First-principles data

Compound & Case & Method & Remark & Result \\
\hline
hexagonal GaN & $\mathrm{In_{Ga}}$–$\mathrm{Fe_{Ga}}$ pair, N↑ − N↓ equivalent to 5 μB at q = 0 and 4 μB at q = -1, higher-lying local minimum at q = -1 & r2SCAN meta-GGA & one charge would lose its carrier to a band & total mass-weighted distortion ΔQ (0/-1) 0.94 amu^½ Å; maximum atomic displacement between charge states 0 and -1 0.07 Å \\
diamond cubic Si & $\mathrm{Ga_{Si}}$–$\mathrm{Au_{Si}}$ pair, net magnetization 1 μB (q = +1), 2 μB (q = 0) & HISS & the spin is unsure & total mass-weighted distortion ΔQ (+1/0) 1.87 amu^½ Å; maximum atomic displacement between charge states +1 and 0 0.10 Å \\
β-Si$_{3}$N$_{4}$ & $\mathrm{C_{Si}}$ defect, net magnetization 0 μB (q = -2), 1 μB (q = -3) & r2SCAN meta-GGA & one charge is never the lowest (negative U) & total mass-weighted distortion ΔQ (-2/-3) 5.34 amu^½ Å; maximum atomic displacement between charge states -2 and -3 0.90 Å \\
hexagonal La$_{2}$O$_{3}$ & $\mathrm{Ti_{La}}$ defect, net magnetization 0 μB (q = -1), 1 μB (q = -2) & HSE06 hybrid DFT & the spin is unsure & total mass-weighted distortion ΔQ (-1/-2) 2.96 amu^½ Å; maximum atomic displacement between charge states -1 and -2 0.33 Å \\
substitutional Zn on an Hf site near the amorphous HfO$_{2}$/amorphous InGaZn$_{4}$O$_{7}$ interface & d = 2.5 Å from interface 1 into a-HfO$_{2}$, local coordination 7 × O & HSE06 hybrid DFT & one site in one model; involves a charge at which the stack's own anions bond to each other; not converged with the cell's size; this method missed its lab check; includes rebonding & mass-weighted distortion ΔQ (+2/-2) 24.7 amu^½ Å \\
zinc-blende SiC & $\mathrm{Cl_{C}}$ defect, net magnetization 1 μB (q = +2), 0 μB (q = +1) & DD-r2SCAN & - & total mass-weighted distortion ΔQ (+2/+1) 0.28 amu^½ Å; maximum atomic displacement between charge states +2 and +1 0.02 Å \\
alpha-quartz SiO$_{2}$ & $\mathrm{Hf_{Si}}$–$\mathrm{F_{O}}$ pair, N↑ − N↓ equivalent to 1 μB at q = 0 and 0 μB at q = -1, higher-lying local minimum at q = 0 & r2SCAN meta-GGA & one charge is never the lowest (negative U); it has rearranged away from the named sites & total mass-weighted distortion ΔQ (0/-1) 8.37 amu^½ Å; maximum atomic displacement between charge states 0 and -1 1.17 Å \\
wurtzite AlN & $\mathrm{H_{i}}$–$\mathrm{B_{Al}}$ pair, net magnetization 0 μB (q = +1), 1 μB (q = 0) & HISS & one charge is never the lowest (negative U) & total mass-weighted distortion ΔQ (+1/0) 1.20 amu^½ Å; maximum atomic displacement between charge states +1 and 0 0.19 Å \\
monoclinic ZrO$_{2}$ & $\mathrm{Bi_{Zr}}$ defect, net magnetization 0 μB (q = +1), 1 μB (q = 0) & r2SCAN meta-GGA & one charge is never the lowest (negative U) & total mass-weighted distortion ΔQ (+1/0) 1.43 amu^½ Å; maximum atomic displacement between charge states +1 and 0 0.13 Å \\
rutile TiO$_{2}$ & $\mathrm{Co_{Ti}}$ defect, net magnetization 3 μB (q = +2), 2 μB (q = +1) & HSE06 hybrid DFT & the same atoms are lower as another defect; one charge is never the lowest (negative U); depends on the cell's size & total mass-weighted distortion ΔQ (+2/+1) 4.43 amu^½ Å; maximum atomic displacement between charge states +2 and +1 0.23 Å \\
theta-Al$_{2}$O$_{3}$ & $\mathrm{Hf_{Al}}$ defect, aluminum site having 6 oxygen neighbours, mean distance 1.93 Å, excess of spin-up over spin-down worth 1 μB at charge 0 and 0 μB at charge -1 & DD-r2SCAN & - & total mass-weighted distortion ΔQ (0/-1) 2.84 amu^½ Å; maximum atomic displacement between charge states 0 and -1 0.29 Å \\